{"compound": "ZrNi8", "space_group": "I4/mmm", "method": "SevenNet-0 (machine-learned potential)", "formation energy [eV per atom]": -0.17}
{"compound": "Mg3Cd2Zn3S8", "space_group": "Pm", "system": "antimony substitutional on magnesium (site 3 of 3), 1 in 6", "method": "r²SCAN", "substitution energy [eV]": 4.97}